DFT results

Fe$_6$IrGe (R$\bar{3}$m) by r2SCAN -> density 9.95 g/cm³, energy above competing phases 20 meV/atom, cohesive energy 4.97 eV/atom, states at Fermi level 0.52 per eV per atom